First-principles data

r²SCAN gives P in place of Al at the Σ = 9 (221) symmetric tilt grain boundary (tilt axis [1-10]) in CsCl-type RuAl (substituting for Al 2.6 Å from the boundary plane, one solute atom per 0.80 nm²) (remark: not checked against measurements) a segregation energy relative to a substitutional site in bulk RuAl (negative = favorable segregation) of -0.37 eV.